DFT results

orthorhombic sodium cobalt selenide (Na2CoSe2) (Ibam, No. 72), Li substitutional on Co (Li_Co), 1 out of 6 by PBEsol (remark: not the ground state) -> mean density of states in a window of roughly ±0.4 eV centred on EF 0.618 states/eV per atom, spin polarisation in the vicinity of the Fermi level -50.42 %, net spin magnetisation per cell 15.51 μB, largest local magnetic moment (spin contribution) 2.186 μB
rhombohedral B6C (R-3m, No. 166), Ga substitutional on C (Ga_C), x_Ga = 12.5% by MS-B86bl -> mean density of states in a window of roughly ±0.4 eV centred on EF 0.067 states/eV per atom
monoclinic Y4SiSeS2 (P2/m, No. 10), N substitutional on S (N_S) (site 1 of 2), x_N = 25% by LAK -> mean density of states in a window of roughly ±0.4 eV centred on EF 0.289 states/eV per atom
Ta4N5 (I4/m) by HSEsol -> mean density of states in a window of roughly ±0.4 eV centred on EF 0.150 states/eV per atom